{"compound": "holmium palladium germanide HoPd5Ge", "space_group": "P4/mmm", "method": "r²SCAN", "calculated density [g cm⁻³]": 10.97, "signed distance to the hull of all other phases (positive above) [meV per atom]": -26, "N(EF) [per eV per atom]": 0.15}
{"compound": "calcium monohydride (CaH)", "space_group": "P4/nmm", "method": "r²SCAN+rVV10", "volume per atom [Å³/atom]": 20.8}
{"compound": "Th3O5Br2", "space_group": "C2/m", "method": "r²SCAN", "theoretical Eg^dir [eV]": 3.60}
{"compound": "intermetallic LuHfAu4", "space_group": "P4/mmm", "method": "r²SCAN", "net magnetic moment μ [μ_B/atom]": 0.00}
{"compound": "yttrium iron ruthenium boride YFeRuB2", "space_group": "Fdd2", "method": "r²SCAN", "largest local moment [μB]": 1.72, "magnetisation μ0M [T]": 0.00, "abs(P(EF)) [%]": 0.0, "energy of the lowest non-ferromagnetic order relative to the ferromagnetic state [meV per magnetic atom]": -5}
{"compound": "lithium beryllium bromide LiBeBr3", "space_group": "C2221", "method": "r²SCAN, of the electrons alone, at long wavelengths", "birefringence Δn": 0.036, "optical index n": 1.720}
{"compound": "tin chloride SnCl3", "space_group": "R-3", "method": "r²SCAN", "volume per atom [Å³/atom]": 31.1}
{"compound": "indium niobium sulfide InNbS2", "space_group": "P-6m2", "method": "r²SCAN+rVV10", "E_form [eV/atom]": -1.06}